Computed values

At the DFT-PBEsol level, the Ruddlesden-Popper phase Sr3Ti2O7 (stress-free) (remark: not checked against measurements) shows an energy relative to 2 perovskite SrTiO3 + 1 rock-salt SrO of -241.8 meV per formula unit.